Computed values

With rVV10, we obtain for W$_{4}$SeTe$_{7}$ (Pm) (remark: doubtful) a hole mass (harmonic mean over directions) of 1.347 m_e. With B3LYP, we obtain for HfZrTi$_{2}$O$_{8}$ (C222) (-0.75% (001) biaxial strain) a calculated band gap of 4.0 eV.